DFT results

DFT-HSE06 predicts that Sc2N (11-20) in P63mc (thickness t = 9.6 Å) has a density of states within about 0.2 eV of the Fermi energy of 0.675 states/eV per atom.
DFT-r2SCAN predicts that the (010) surface of ZrPt4Pd in Cmcm (11.9 Å film) has a density of states within about 0.2 eV of the Fermi energy of 0.689 states/eV per atom.
DFT-r2SCAN gives the (11-20) surface of MgYNi2Ga2 in P-3m1 (4.2 Å film) a density of states within about 0.2 eV of the Fermi energy of 0.793 states/eV per atom.
rVV10 predicts that the (100) surface of PdPtGe in I-4m2 (7.9 Å film) has a density of states within about 0.2 eV of the Fermi energy of 0.618 states/eV per atom.